Simulation summary

FNSi2Sr6 (space group Fm-3m), free holes; HSE06 + SOC; maximum S²σ/τ at 300 K 8.3 ×10¹⁰ W/(m K² s); maximum S²σ/τ at 600 K 21 ×10¹⁰ W/(m K² s); maximum S²σ/τ at 900 K 35 ×10¹⁰ W/(m K² s)